Computed values

formula, space group, theory, result
Na2Fe5O8, P-4, r2SCAN, total magnetic moment per atom 0.28 μB/atom
Fe3Sn, Pm-3m, r2SCAN, calculated band-gap energy 0.00 eV
K2PbNi2(CN)4, Fmm2, r2SCAN, calculated lowest direct bandgap 0.30 eV
MnHfO3, R32, r2SCAN, calculated band-gap energy 3.01 eV
NaScSe2, R-3m, "diffusion Monte Carlo on cohesion (with LDA's fixed nodes, against r2SCAN)", DMC correction to the cohesive energy -0.07 eV/atom
Na2ZnSiSe4, C2, r2SCAN, volume per atom 24.5 Å³/atom
Ba5PdCdPb, Fmmm, r2SCAN, mass density 5.61 g cm⁻³; cohesion energy 2.76 eV/atom
Mn2Ir, Pnma, r2SCAN, formation enthalpy -0.41 eV/atom